DFT results

| Crystal | Symmetry | experiment | Theory | Shear modulus G [GPa] | E-modulus [GPa] |
|---|---|---|---|---|---|
| Ti2VW | Fm-3m | - | DFT-r2SCAN | 24 | 69 |
| Rb2Zn5As4 | Cmcm | - | r²SCAN+rVV10 | 34 | 83 |
| Sr2AlNbO6 | Fm-3m | - | DFT-r2SCAN | 117 | 290 |
| alpha-Zr | P63/mmc | shear modulus = 36 GPa (α (hcp)), Young's modulus = 95 GPa (298 K, commercial purity, typical value) | DFT-r2SCAN | 41 | 108 |
| Sr2Pt6Zn3 | R-3c | - | DFT-r2SCAN | 38 | 102 |
| Bi24Nb2O41 | P222 | - | DFT-r2SCAN | 28 | 73 |
| YGe64 | P-43m | - | DFT-r2SCAN | 34 | 86 |
| ScSeS | C2/m | - | r²SCAN+rVV10 | 36 | 92 |
| Zr21S8 | I4/m | - | DFT-r2SCAN | 58 | 150 |
| Li4Cr5Ti3O16 | P2/m | - | r²SCAN+U | 78 | 197 |
| CuSbP2Se6 | R-3 | - | r²SCAN+rVV10 | 14 | 37 |
| Cd5Se4S | P3m1 | - | DFT-r2SCAN | 15 | 42 |
| AlF3 | Pm-3m | - | r²SCAN+rVV10 | 85 | 212 |
| Ba3Cu4As4 | C2/m | - | DFT-r2SCAN | 33 | 79 |
| GaAl7O12 | R-3 | - | DFT-r2SCAN | 155 | 386 |
| Cs3KHg2F9 | P-3m1 | - | r²SCAN+rVV10 | 15 | 41 |
| Ir2Si3 | P63/mmc | - | DFT-r2SCAN | 63 | 171 |
| CuFeCr4Se8 | F-43m | - | DFT-r2SCAN | 35 | 92 |
| LaPt2B2C | I4/mmm | - | DFT-r2SCAN | 81 | 213 |
| AgRu2V3O12 | P-1 | - | r²SCAN+U | 37 | 96 |
| stannite Cu2HgSnSe4 | - | - | DFT-r2SCAN | 22 | 58 |
| Ti2ZnIn | P4/mmm | - | DFT-r2SCAN | 66 | 163 |
| Bi2ZnO5 | Pbca | - | DFT-r2SCAN | 42 | 111 |
| Ca3Cu4Si4 | Immm | - | DFT-r2SCAN | 44 | 113 |
| RhPd3Bi8 | P2/m | - | r²SCAN+rVV10 | 24 | 67 |
| ErAu2In | Fm-3m | - | DFT-PBEsol | 26 | 73 |
| Mn7F16 | R-3 | - | DFT-r2SCAN | 25 | 66 |
| Ti6Ga2O | Fm-3m | - | DFT-r2SCAN | 60 | 159 |
| Pt2Si | I4/mmm | - | DFT-r2SCAN | 76 | 205 |
| Pd4Cu5Sb | P-1 | - | DFT-r2SCAN | 50 | 136 |
| Sr3Zn2Bi4 | C2/m | - | DFT-r2SCAN | 19 | 47 |
| Al2GeSe | Pna21 | - | DFT-r2SCAN | 35 | 88 |